Formula; Space group; Case; Functional; Remark; Result
UTaC2; P63/mmc; -; r²SCAN; -; compression modulus 238 GPa
orthorhombic Sr₃LaZnRuO₈; Amm2; -; r²SCAN; -; "volumetric mass density 5.97 g/cc; ΔE vs. competing phases -12 meV atom⁻¹; atomisation energy per atom 5.41 eV/atom"
triclinic Si₃O₆S; P1; -; r²SCAN; -; net magnetization 0.0 Bohr magnetons per atom
triclinic BiAs₃O₆; P1̄; -; HSE; -; calculated bandgap 3.9 eV
Tl3Cu7Mg16Al6Se32; P-42m; -; r2SCANh; -; net magnetization 0.0 Bohr magnetons per atom
rhombohedral As₂S₉; R32; -; r²SCAN; -; formation energy 0.0 eV/atom
reidite (ZrSiO₄); -; -; r²SCAN; -; net magnetization 0.0 Bohr magnetons per atom
CdZnTe2; I-42d; Li on Zn's site; a hydrogen-like model (on r2SCAN's band mass); a hydrogen-like estimate; "min(ET − EV, EC − ET) for the deepest defect level 0.05 eV; acceptor transition level of the dopant relative to the valence-band maximum 0.05 eV"